First-principles data

We ran GGA-PBEsol on Li3Cu3PAs [P3m1] and found that its mean density of states in a window of roughly ±0.2 eV centred on E$_{F}$ is 0.067 states/eV per atom.
We ran SCAN on MgAl2SnO6 [R32] (at 12 GPa) and found that its hole effective mass (harmonic mean over directions) is 0.752 m_e.
When Pd$_{2}$Co$_{3}$ [R$\bar{3}$m] (-0.8% biaxial strain in the (001) plane) is calculated with LDA, the mean density of states in a window of roughly ±0.2 eV centred on E$_{F}$ is 1.012 states/eV per atom, the spin polarization near the Fermi level is -67.06 % and the maximum local spin moment is 1.818 μ_B.
We ran HSE06@PBE on YCl3 [P63/m] (-2.4% uniaxial strain along [0001], other dimensions held) and found that its theoretical minimum direct band gap is 5.336 eV.